Simulation summary

At the RPBE on rescaled r2SCAN geometries level, (111) cleavage through a layer of substitutional Ag on Cu sites in Cu (Fm-3m, #225) (6.03 Ag per nm² or 1 per 3 primitive cells of the plane, neutral cell, cut between atomic planes 2.06 Å apart) (remark: not checked against measurements) shows a change in the rigid work of separation per Ag atom (from the pure crystal's) of -0.36 eV, a peak traction (in rigid separation, estimated at r2SCAN's peak opening) of 15.0 GPa and a relative change in the peak traction (from the pure crystal's, estimated at r2SCAN's peak opening) of -13.3 %.